Computed values

Within r2SCAN+SOC, a neutral missing Al atom (9-fold site) in La₂Zn₂Al₃ in P2₁/m (supercell of 28 atoms) is found to have a near-Fermi-level density of states (DOS, window half-width ≈ 0.4 eV) of 0.550 states/eV per atom.

A neutral Ti-on-Pt antisite defect (site 4 of 4) in TiPt₄Se₈Te₂ in P3m1 (supercell of 45 atoms) was studied in rVV10, where its near-Fermi-level density of states (DOS, window half-width ≈ 0.4 eV) equals 0.470 states/eV per atom, its spin polarisation of the electronic states near the Fermi level equals 4.13 %, its total spin moment ms of the cell equals 0.276 μ_B and its largest single-site spin moment (m_max) equals 0.095 μ_B.